Computed values

Task: estimate the DFT (LDA) result for rock-salt burnt lime in #225.
Answer: a-axis lattice constant 4.710 Å, crystal density 3.566 g/cm3 and mean nearest-neighbour distance 2.355 Å
When it is measured, a = 4.81 Å (cubic, powder, 298 K, X-ray diffraction) and the density is 3.34 g/cm³ (cubic, 298 K).

Q: What does rev-vdW-DF2 give for PdReTe$_4$ in #164 (at 3 GPa)?
A: The a-axis lattice constant is 3.906 Å, the c is 10.92 Å, the crystal density is 9.242 g/cm3, the mean nearest-neighbour distance is 2.683 Å, the d$_{min}$(Te–first shell) is 2.669 Å and the distance from tellurium to the furthest atom in its first coordination sphere is 2.697 Å.

Q: What does PBE+U give for Sr$_2$RuFeO$_6$ in #139?
A: The a-axis lattice constant is 5.620 Å and the c is 7.872 Å.

Q: What does DFT-PBEsol give for NiPtAg$_2$Cu$_4$ in #123?
A: The a-axis lattice constant is 4.264 Å, the c is 11.42 Å, the crystal density is 11.57 g/cm3, the mean nearest-neighbour distance is 2.552 Å, the d$_{min}$(Pt–first shell) is 2.588 Å and the distance from platinum to the furthest atom in its first coordination sphere is 3.016 Å.

Q: What does DFT (r2SCAN) give for In$_3$GaTe$_3$Se in #71 (+2.4% uniaxial strain along [100])?
A: The a-axis lattice constant is 6.217 Å, the lattice parameter b is 6.095 Å, the c is 11.95 Å, the crystal density is 6.424 g/cm3, the mean nearest-neighbour distance is 2.934 Å and the d$_{min}$(Te–first shell) is 2.949 Å.

Q: What does DFT-PBE give for HfRu$_2$IrO$_8$ in #12?
A: The a-axis lattice constant is 9.274 Å, the lattice parameter b is 6.283 Å, the c is 4.658 Å, the crystal density is 8.576 g/cm3, the mean nearest-neighbour distance is 1.987 Å and the interaxial angle β in the conventional cell is 90.48 °.

Task: estimate the DFT-PBE result for Zr3PtS8 in R-3m.
Answer: a-axis lattice constant 7.409 Å, c 17.23 Å, crystal density 4.411 g/cm3, mean nearest-neighbour distance 2.498 Å, d$_{min}$(Zr–first shell) 2.566 Å and distance from zirconium to the furthest atom in its first coordination sphere 2.582 Å

Task: estimate the DFT-PBEsol result for Ni$_4$GeSi$_3$ in #146 (-0.5% biaxial strain in the (0001) plane).
Answer: a-axis lattice constant 6.331 Å, c 7.943 Å, crystal density 7.076 g/cm3, mean nearest-neighbour distance 2.356 Å, d$_{min}$(Ni–first shell) 2.336 Å and distance from nickel to the furthest atom in its first coordination sphere 2.843 Å